Formula  System  Functional  Remark  Result
non-crystalline Ga-Zn oxide of metal composition Ga:Zn = 5:1  O atom (bonded to 2 Ga and 1 Zn; 3.37 Å from the defect) at interstitial H (charge -1; as a hydroxyl; nearest metals Ga at 2.6 Å, Zn at 2.7 Å, Ga at 3.1 Å, Ga at 3.2 Å and Ga at 3.3 Å)  LAK on r²SCAN geometries  such values missed their lab check; a learned potential made the glass; metals trap two of the electrons, and in HSE06 such forms are almost never as stable as charge +1; includes a lasting rearrangement of the glass  ¹⁷O quadrupole coupling C_Q (eQV_zz/h) 4.93 MHz
amorphous InGaZnO_x (In/Ga/Zn molar ratio 1/3/6)  O atom (bonded to 1 Ga and 2 Zn; to 1 Ga and 3 Zn without the defect; 3.81 Å from the defect) at an O vacancy holding two H (charge 0; as two H on metals; the missing O was bonded to 1 In, 1 Ga and 2 Zn; nearest metals Ga at 1.8 Å, Zn at 1.8 Å, Zn at 2.5 Å, In at 2.9 Å and Zn at 3.5 Å)  r2SCAN  such values missed their lab check; a learned potential made the glass; includes a lasting rearrangement of the glass  ¹⁷O quadrupole coupling C_Q (eQV_zz/h) 5.86 MHz; asymmetry parameter of the nuclear quadrupole interaction 0.46